Computed values

compound	symmetry	system	functional	remark	result
Au₄Nb	I4/m	-	TM	-	volume 17.1 Å³/atom
CaH₆LuNa	P-6	-0.5% biaxial strain in the (0001) plane	HSE06+BSE	doubtful	lowest direct exciton binding energy 0.491 eV; spectral position of the lowest-energy bright exciton 4.244 eV; n(589 nm) with excitonic effects 2.344